DFT results

Task: estimate the r²SCAN result for Li15MnO8 (#6).
Answer: calculated density 2.35 g/cm³, E_hull (compound itself excluded from the hull) 209 meV atom⁻¹ and cohesive energy (E_coh) 3.80 eV atom⁻¹

Q: What does r²SCAN give for TaMo7Ge4Si12 (#139)?
A: The calculated density is 7.36 g/cm³, the E_hull (compound itself excluded from the hull) is 63 meV atom⁻¹, the cohesive energy (E_coh) is 5.30 eV atom⁻¹ and the DOS(E_F) is 0.22 per eV per atom.

Task: estimate the r²SCAN result for a (0001) slab of CaZrTeO6 (#149).
Answer: ionization energy 6.04 eV

Q: What does HSE give for Co2Cr3O12 (#14)?
A: The calculated lowest direct bandgap is 3.02 eV.

Q: What does r²SCAN give for the (0001) surface of Y3ZrTiSn3 (P-6c2) (remark: on (0001), next to Zr)?
A: The DFT-r2SCAN reaction barrier for CH4 dissociation starting from the free molecule and clean surface is 0.42 eV, the r2SCAN activation energy for dissociation of adsorbed CH4 is 0.73 eV and the energy of the CH4 dissociation transition state with the r2SCAN functional is 0.42 eV.

Task: estimate the r2SCAN+rVV10 result for a (111) slab of OsInGa2 (#113) (remark: may be polar).
Answer: surface energy per unit area 1.52 J/m²

Task: estimate the HSE result for Mg2HgSn3I12 (#2).
Answer: magnetic moment per atom 0.00 μB/atom

Q: What does HSE give for In2Ga3AlAs6 (#1)?
A: The calculated VBM–CBM gap is 1.24 eV.